Simulation summary

| Formula | Symmetry | System | Method | Lattice parameter a [Å] | c lattice constant [Å] | ρ [g/cm³] | Mean NN distance [Å] | min. I–1NN distance [Å] | Largest I–ligand distance in the first coordination shell [Å] |
|---|---|---|---|---|---|---|---|---|---|
| CoI3 | No. 148 | pressure: 3 GPa | r2SCAN+rVV10 | 6.496 | 18.31 | 6.548 | 2.562 | 2.562 | 2.569 |